DFT (PBE) predicts that a neutral Nb vacancy in HfTaNbC3 (I4mm) (30-atom cell) has an average outward movement of the atoms coordinating the defect site of 0.063 Å and a largest displacement of a host atom of 0.140 Å. rVV10 gives a neutral Te vacancy (VTe) (site 2 of 4) in trigonal GeBi₄Te₇ (#164) (supercell size: 36 atoms) an average outward movement of the atoms coordinating the defect site of -0.141 Å and a largest displacement of a host atom of 0.141 Å. DFT (r2SCAN) predicts that a neutral Si vacancy (site 2 of 2) in Nb2Si3C5 (Cm) (30-atom cell) has an average outward movement of the atoms coordinating the defect site of 0.310 Å and a largest displacement of a host atom of 0.320 Å. DFT (PBEsol) predicts that a neutral O vacancy (VO) (site 3 of 3) in theta-alumina (supercell size: 30 atoms) has an average outward movement of the atoms coordinating the defect site of -0.030 Å and a largest displacement of a host atom of 0.203 Å. DFT (PBEsol) predicts that a neutral W vacancy (VW) (site 1 of 2) in hexagonal WN (tungsten mononitride) (#194) (supercell size: 32 atoms) has an average outward movement of the atoms coordinating the defect site of 0.019 Å and a largest displacement of a host atom of 0.183 Å. DFT (r2SCAN) gives a neutral Sb vacancy (VSb) (site 4 of 4) in trigonal InGa₅As₂Sb₄ (#156) (supercell size: 36 atoms) an average outward movement of the atoms coordinating the defect site of -0.324 Å and a largest displacement of a host atom of 0.516 Å. DFT (PBE) predicts that a neutral Fe-on-Bi antisite in rhombohedral BiFeO3 (R3c) (30-atom cell) has an average outward movement of the atoms coordinating the defect site of -0.234 Å and a largest displacement of a host atom of 0.430 Å. DFT (PBEsol) predicts that a neutral Mn vacancy (VMn) in cubic barium manganite (supercell size: 40 atoms) has an average outward movement of the atoms coordinating the defect site of 0.220 Å and a largest displacement of a host atom of 0.220 Å. DFT (PBEsol) predicts that a neutral N vacancy (VN) (site 2 of 8) in monoclinic Sn₃Ge₂SiN₈ (#6) (supercell size: 28 atoms) has an average outward movement of the atoms coordinating the defect site of -0.156 Å and a largest displacement of a host atom of 0.443 Å. DFT (PBE) predicts that a neutral Al vacancy (VAl) in tetragonal Ag₂AlGaTe₄ (#82) (supercell size: 32 atoms) has an average outward movement of the atoms coordinating the defect site of -0.160 Å and a largest displacement of a host atom of 0.168 Å. DFT (PBEsol) gives a neutral Ba vacancy (VBa) in orthorhombic BaScO₂I (#63) (supercell size: 30 atoms) an average outward movement of the atoms coordinating the defect site of 0.384 Å and a largest displacement of a host atom of 1.292 Å. rVV10 gives a neutral Nb vacancy (VNb) in hexagonal NbMoTe₄ (#187) (supercell size: 24 atoms) an average outward movement of the atoms coordinating the defect site of 0.002 Å and a largest displacement of a host atom of 0.100 Å. PBE+D3(BJ) gives a neutral S-on-Se antisite (site 1 of 5) in Zr2Sn2S3Se5 (P1) (24-atom cell) an average outward movement of the atoms coordinating the defect site of -0.019 Å and a largest displacement of a host atom of 0.031 Å. DFT (PBE) gives a neutral N vacancy (VN) (site 2 of 3) in rhombohedral Zr₆CN₃ (#146) (supercell size: 30 atoms) an average outward movement of the atoms coordinating the defect site of 0.068 Å and a largest displacement of a host atom of 0.079 Å. PBE+D3(BJ) gives a neutral S vacancy (site 1 of 4) in Mo3ReS8 (Pmm2) (24-atom cell) an average outward movement of the atoms coordinating the defect site of -0.019 Å and a largest displacement of a host atom of 0.039 Å. DFT (PBEsol) gives a neutral Si-on-C antisite (SiC) in triclinic CSi₇ (#1) ((001) biaxial strain ε = -0.75% (indexed on the ordered crystal's axes), 32 atoms per cell) an average outward movement of the atoms coordinating the defect site of 0.338 Å and a largest displacement of a host atom of 0.357 Å. DFT (PBE) predicts that a neutral Se-on-Te antisite (SeTe) (site 1 of 3) in rhombohedral Pt₃Te₅Se (#146) (supercell size: 36 atoms) has an average outward movement of the atoms coordinating the defect site of -0.031 Å and a largest displacement of a host atom of 0.044 Å. DFT (r2SCAN) predicts that a neutral vanadium-on-Zr antisite in C15 ZrV₂ (supercell size: 24 atoms) has an average outward movement of the atoms coordinating the defect site of -0.085 Å and a largest displacement of a host atom of 0.110 Å. DFT (LDA) gives a neutral Mg vacancy (VMg) (site 2 of 9) in monoclinic Mg₁₇Tl₆Al₆ (#5) (supercell size: 29 atoms) an average outward movement of the atoms coordinating the defect site of -0.046 Å and a largest displacement of a host atom of 0.499 Å. DFT (PBE) gives a neutral Se-on-S antisite in Zn5S4Se (I-4) (30-atom cell) an average outward movement of the atoms coordinating the defect site of 0.089 Å and a largest displacement of a host atom of 0.092 Å. DFT (PBE) gives a neutral Cr vacancy in LiCrAsBr (P3m1) (36-atom cell) an average outward movement of the atoms coordinating the defect site of 0.020 Å and a largest displacement of a host atom of 0.156 Å. DFT (PBEsol) predicts that a neutral Fe-on-Co antisite (FeCo) (6-fold site) in rhombohedral Fe₃Co₃O₈ (#166) (supercell size: 28 atoms) has an average outward movement of the atoms coordinating the defect site of 0.010 Å and a largest displacement of a host atom of 0.028 Å. DFT (r2SCAN) gives a neutral Si vacancy (VSi) (site 2 of 2) in monoclinic GeSi₃O₈ (#5) (supercell size: 24 atoms) an average outward movement of the atoms coordinating the defect site of -0.221 Å and a largest displacement of a host atom of 0.538 Å. DFT (PBEsol) gives a neutral Hf-on-Co antisite (HfCo) in tetragonal Hf₂CoCu (#123) (supercell size: 32 atoms) an average outward movement of the atoms coordinating the defect site of 0.115 Å and a largest displacement of a host atom of 0.115 Å.